Calculations on InCd2AgS4(001) [#8] (Ag termination above S, from the bulk band edges) with DFT-HSE06 yield an ionisation energy of 4.73 eV.
Calculations on the (20-1) surface of Cu10Hg3Zn2Sn5S20 [C2] (ending in S (out of CuS2) over Zn, S, Cu, S, Sn, CuS2, Hg, CuS2, Sn, S, Cu, S, Zn, CuS2 and Sn, from the bulk band edges) with DFT-HSE06 yield an ionisation energy of 6.05 eV.